DFT results

[LAK on r²SCAN geometries] amorphous 4:2:3 indium-gallium-zinc oxide, O atom (neighbours Zn at 1.88 Å (which has 3 O), Zn at 1.97 Å (4 O), In at 2.00 Å (4 O); 2.32 Å from the defect) at an O vacancy holding one H (charge 0; as H on metal; the missing O was bonded to 2 In and 1 Zn; nearest metals Zn at 1.9 Å, In at 1.9 Å, In at 2.9 Å, In at 2.9 Å and Ga at 3.2 Å) (remark: not checked against measurements; a learned potential made the glass; this form is never the stable one in HSE06): Fermi contact coupling A_iso of ¹⁷O = -17.3 MHz, smallest-magnitude principal component of the oxygen-17 hyperfine interaction = -7.3 MHz, principal ¹⁷O hyperfine coupling constant of intermediate magnitude = -7.7 MHz, principal ¹⁷O hyperfine coupling constant of largest magnitude = -37.0 MHz
[HSE06 hybrid DFT] baddeleyite-type hafnium oxide, S_O–Sr_Hf center, charge +1, spin 1/2, on the O site with 3 Hf at a mean 2.08 Å, about C1 symmetry, nucleus: O with 3 Hf at 2.04 to 2.13 Å, 2.55 Å from the atom with the most spin (remark: this charge is never the stable one): ¹⁷O HFC principal value Aii (lowest in magnitude) = -9.12 MHz, ¹⁷O principal hyperfine coupling constant (middle by magnitude) = -9.13 MHz, ¹⁷O principal hyperfine coupling constant (largest in magnitude) = -36.5 MHz, core-polarization contribution to the ¹⁷O isotropic hyperfine coupling constant = 7.26 MHz
[DFT-LDA] anatase cell of 12 TiO2 units with 4 of its Ti sites occupied by Sb and 1 left vacant, energetically most favorable arrangement found, stress-free cell (P1), referred to ideal anatase axes with a ≤ b, mechanically clamped single-domain response at 0 K (remark: the same calculation in r2SCAN+rVV10 missed its lab check): large-signal εr (E ∥ a, ±1 MV/cm) = 22.8, a-axis polarisation induced by a field of 1 MV/cm in the less polarisable sense = 1.93 μC cm⁻², Wst (1 MV/cm, E ∥ a, stiffer sense) = 0.96 J/cm³, P_ind at 1 MV/cm along the more polarizable of +a and −a = 1.94 μC cm⁻², energy storage density at 1 MV/cm along the a axis, in the softer sense = 0.97 J/cm³
[B3LYP-D4/C-PCM] third transition state in the aqueous cleavage of the B-O bond of B(OH)2-OSi(OH)3 (a cluster model of borosilicate glass) by H3PO4, 4 further explicit waters, etchant at 1 mol/L, associative path; at this point: B-O breaks: B-O bond distance (bond to the leaving group) = 1.987 Å, imaginary frequency magnitude = 168 cm⁻¹
[r²SCAN ΔSCF on r²SCAN+rVV10 geometries] hexagonal La2O3 with a bare (0001) surface, surface O atom (bonded to 3 La, and to Si of the adsorbate; 0.7 Å above the adsorbate-free surface's top heavy atom; one of 2 alike) beside reacted Si2Cl6 (split into Cl4Si2 (on La and O) and 2 × Cl (on La)), coverage 0.83 × 10¹⁴ cm⁻² (remark: its lab check passed, but had no case like this; other products may be lower; a little less sure, as it converged slowly): O 1s BE (vs. E_vac of the adsorbate-free surface, one-point calibration to experiment) = 535.36 eV
[HSE06-D3(BJ)//r²SCAN+rVV10 with a ωB97M-V cluster correction] α-quartz SiO2(0001) with 9.7 geminal silanols per nm², etch step (*O)2SiF(OH) + HF(g) + NH3(g) → (*O)2SiF2 + H2O(g) + NH3(g) (HF replacing OH, with NH3 as the proton's relay), 1.44 nm² cell (remark: not checked against measurements; a proton is already shared or passed in the adsorbed state): energy change on co-adsorbing the two unreacted molecules (negative means bound) = -1.26 eV
[RPBE//r²SCAN+rVV10] amorphous InGaZnO4 with 6.9 OH per nm², reaction O-MoF5* + H2O → O-MoF4(OH)* + HF (co-reactant's ligand exchange; following O-H* + MoF6 → O-MoF5* + HF; the grafted Mo is bonded to one O and one OH of the surface), 1.16 nm² cell (remark: not checked against measurements; one patch of a glass that a learned potential made): adsorption energy before reaction (negative if bound) = -0.16 eV, reaction energy from separated reactants to separated products = -0.16 eV, energy of reaction from isolated reactants to isolated products, at the best site identified = 0.01 eV, energy change from separated reactants to products still adsorbed on the surface = -0.69 eV, E_des of the gaseous product = 0.54 eV
[HSE06-D3(BJ)//r²SCAN+rVV10] 4H-SiC(000-1), with one H on each top C atom, etch step (*Si)3CH + NF2(g) → (*Si)3C• + NHF2(g) (NF2• taking H), 0.98 nm² cell (remark: on the hexagonally stacked one of this polytype's two terraces): position of the slab's lowest empty electronic level after the step and loss of any gaseous product (vacuum level set to zero) = -2.72 eV